Task: estimate the r2SCAN meta-GGA result for Nb4ZrHf in F-43m.
Answer: Hf atomic magnetic moment μ(Hf) 0.13 μ_B, Zr atomic magnetic moment μ(Zr) 0.19 μ_B and Nb atomic magnetic moment μ(Nb) 0.03 μ_B

Q: What does r2SCAN meta-GGA give for Co4MnTi5 in P4/mmm?
A: The Mn atomic magnetic moment μ(Mn) is 0.05 μ_B.